Q: What does SevenNet-l3i5 (machine-learned potential) give for MgIn2SiSe6 (R-3)?
A: The bulk elastic modulus is 46 GPa.

Task: estimate the r2SCAN meta-GGA result for Ba3HfO9Ti2 (Amm2) (-2.25% biaxial strain in the (010) plane).
Answer: a 11.78 angstrom, unit cell dimension b 5.873 angstrom, lattice parameter c 5.700 angstrom, D_calc 6.996 g cm⁻³, avg. NN distance r_NN 2.091 angstrom and distance from hafnium to the closest atom in its first coordination shell 2.039 angstrom

Q: What does MS-B86bl give for CuF6RbSc (P312) (on the lattice of RbCuAlF6) (remark: doubtful: the average over energy may be far from the value at the Fermi level itself, and can even change the other way)?
A: The average DOS within approximately ±0.2 eV of the Fermi level is 0.617 states/eV per atom.

Q: What does r²SCAN+rVV10 give for Pt2Cu2Ga (R-3m)?
A: The ΔE_f is -0.09 eV per atom.

Q: What does optPBE-vdW give for CoO6PdSr (P-31m) (+2% uniaxial strain along [0001])?
A: The calculated band gap is 0.00 eV.

Task: estimate the PET-OMat-S (machine-learned potential) result for Ge (P43212) (+3% biaxial strain in the (100) plane, other dimensions held).
Answer: strain energy 15.07 meV per atom and direction-averaged in-plane stress σ_ip (positive for tension) 3.411 GPa

Q: What does mBEEF give for Cu2Te (Cmcm) (+1% biaxial strain in the (010) plane)?
A: The average DOS within approximately ±0.2 eV of the Fermi level is 0.402 states/eV per atom.

Q: What does SevenNet-0 (machine-learned potential) give for CoPt7 (Fm-3m)?
A: The lowest zone-center optical phonon frequency (negative if imaginary) is 42.43 cm^-1.